First-principles data

cyclo[CH2CH2CH2CH2CHCH] adsorbed on Mo(111) was studied in detailed balance with unit sticking on rev-vdW-DF2 (remark: this method missed its lab check on binding energies), where its base-10 logarithm of the desorption rate constant in s⁻¹ at 200 °C equals 0.5, its base-10 logarithm of the desorption rate constant in s⁻¹ at 300 °C equals 3.6 and its base-10 logarithm of the desorption rate constant in s⁻¹ at 400 °C equals 5.7.